Calculated properties

[HSE] α-alumina, C_Al-N_O associate, charge +1, spin 1/2, about C1 symmetry, nucleus: Al with 5 O at 1.84 to 1.97 Å and 1 N at 2.05 Å, 2.05 Å from the atom with the most spin (remark: this charge is never the stable one; the isotropic part lacks core polarization): isotropic ²⁷Al hyperfine coupling a = -12.8 MHz, axial ²⁷Al hyperfine coupling b (A∥ = a + 2b) = 1.32 MHz
[DD-PBE0 on HSE06 geometries] AlN (aluminum nitride), V_Al, charge -1, spin 1, about Cs symmetry, nucleus: Al with 4 N at 1.87 to 1.90 Å, 1.87 Å from the atom with the most spin (remark: the isotropic part lacks core polarization): isotropic ²⁷Al hyperfine coupling a = -13.6 MHz, axial ²⁷Al hyperfine coupling b (A∥ = a + 2b) = 0.49 MHz
[HSE] diamond cubic Si [Fd-3m], Al on Si's site next to B on Si's site, charge -1, spin 1/2, about C3v symmetry, nucleus: Al with 1 B at 2.28 Å and 3 Si at 2.46 Å, part of the defect, 2.28 Å from the atom with the most spin (remark: probably depends on the cell's size; the isotropic part lacks core polarization): isotropic ²⁷Al hyperfine coupling a = 20.4 MHz, axial ²⁷Al hyperfine coupling b (A∥ = a + 2b) = 17.7 MHz